Calculated properties

formula  case  theory  remark  result
CH2NH adsorbed on the Mo/N-terminated (001) surface of β-Mo2N  -  rev-vdW-DF2  this method missed its lab check  chemisorption or physisorption energy (negative if bound) -2.53 eV; ΔE_f (vs. CH4(g), NH3(g), H2(g)) -0.12 eV
Ru(Me-amd)2(CO)2 adsorbed on Ru(0001) precovered with 12.6 Si per nm²  1.59 nm² cell, Me-amd: N,N'-dimethylacetamidinate  optB88-vdW//rev-vdW-DF2  the same calculation in rev-vdW-DF2 missed its lab check on clean surfaces; the surface itself rearranges; an adsorbed state may be short-lived; the layer has a lower arrangement that the search missed; the search may have missed a lower arrangement of the layer  chemisorption or physisorption energy (negative if bound) -1.13 eV